First-principles data

Calculations on CaMgRh2N2 (P4/mmm) with HSEsol yield a cell volume per atom of 14 Å^3/atom.

Calculations on Ti2CuAl (Pmmm) with HSE06 yield a density of states N(E) averaged over approximately E_F ± 0.2 eV of 0.618 states/eV per atom and an avg. Fermi velocity v_F of 4.296 10⁵ m/s.